Compound, Functional, Rh-C bond length in the transition state (breaking bond) [Å], "Absolute value of the transition-state imaginary frequency, frozen slab [cm-1]", Bader charge on the adsorbate in the transition state (net) [e], Zero-point vibrational energy correction to the forward reaction barrier [eV]
Rh(CH2CHCH2)2* → Rh(CH2CHCH2)* + CH2CHCH2* on Rh(211), rev-vdW-DF2, 2.19, 83, -0.20, -0.03